[r2SCAN+rVV10] rhombohedral sodium hexahydroxostannate in R-3, #148: layer ionisation energy = 6.30 eV, layer electron affinity = 1.56 eV, layer thickness between outermost nuclei = 3.70 Å, layer strain when freed = -0.9 %, layer spacing in the crystal = 4.64 Å, shortest contact between layers = 2.13 Å
[DD-RSH-CAM] sodalite-type Mg₄P₆N₁₂S, sulfur-site vacancy (V(S)) (remark: further charges may be stable): transition level above valence band (-1/-2) = 6.86 eV, transition level below conduction band (-1/-2) = 0.70 eV